[HISS] oxygen vacancy near the a-HfO2/a-InGa3Zn2O8 interface, in the amorphous InGa3Zn2O8, 1.4 Å away from interface 1 (remark: one site in one model; one charge is only metastable; includes a wider rearrangement of the stack; a lower structure may be missing; the same calculation in HSE06 missed its lab check): transition level above valence band of amorphous InGa3Zn2O8 (+2/+1) = 6.70 eV
[RPBE at r²SCAN's lattice] alpha-quartz germanium(IV) oxide, hafnium on the germanium site neighboring phosphorus on the germanium site, charge +1, C1 symmetry, local vibrational mode: the 2nd highest of 9, mainly a stretch of O-P (remark: its lab check passed, but had no case like this): harmonic wavenumber = 1038 cm-1
[HSE06 on r²SCAN geometries] non-crystalline Ga-Zn oxide of metal composition Ga:Zn = 1:2, H atom (neighbours Ga at 1.67 Å (which has 4 O), Zn at 1.75 Å (3 O); nearest O at 2.75 and 2.92 Å) at an O vacancy holding one H (charge 0; as H on metal; the missing O was bonded to 2 Ga and 1 Zn; nearest metals Zn at 1.7 Å, Ga at 2.1 Å, Ga at 2.1 Å, Ga at 3.4 Å and Zn at 3.4 Å) (remark: a learned potential made the glass; it may ionize in a larger cell; this form is never the stable one in HSE06): net s spin on the atom (in its PAW sphere) = 0.012 electrons
[r²SCAN on HSE06 geometries] α-gallium mononitride, iron on the gallium site neighboring tin on the gallium site, charge 0, spin 2, about Cs symmetry, nucleus: Fe with 4 N at 2.00 to 2.10 Å, part of the defect and with the most spin: net spin on the atom (in its Voronoi cell) = 3.546 electrons
[r²SCAN ΔSCF on HSE06 geometries] a-Al2O3/a-InGaZnO4 stack, Ga atom (bonded to 3 O at 1.80 to 1.82 Å and 1 S at 2.25 Å; bonded to the added S; 1.0 Å into the amorphous InGaZnO4 from the interface) at an O vacancy with added S (charge 0; 1.6 Å into the amorphous InGaZnO4 from the interface) in a stack (remark: atoms' shifts narrowly missed their lab check; one small model of the interface): core-level Ga 2p binding-energy shift (relative to the mean line inside the amorphous InGaZnO4 without the defect) = -0.33 eV
[LDA] polar orthorhombic ZrO2 (No. 29) with 3.12% of the anions replaced by N and 1.56% of the O sites vacant to balance charge, epitaxially constrained to the polar phase's 0% biaxially strained (111) plane, in its own most stable orientation, Zr32O61N2 cell (remark: not checked against measurements): calculated band gap (counting any defect levels) = 3.27 eV
[RPBE//rev-vdW-DF2] reaction Al(C2H5)2(EtCp)* → Al(C2H5)2* + (EtCp)* on Al-terminated NiAl(100) (remark: an adsorbate's ring lies on the surface, and has nearly left its metal): activation barrier from the adsorbed reactant = 0.60 eV
[rev-vdW-DF2] (111)-oriented germanium passivated with one hydrogen atom on each topmost atom, ordered monolayer of the alkene C10H20 (Ge-H* + R-CH=CH2 → Ge-CH2CH2R*, R = octyl), 1-molecule cell, 3.61 molecules/nm² (remark: not checked against measurements): reaction energy per molecule (from the uncoated surface and the gas, negative if favourable) = -1.92 eV, reaction energy per area (from the uncoated surface and the gas, negative if favourable) = -6.9 eV/nm²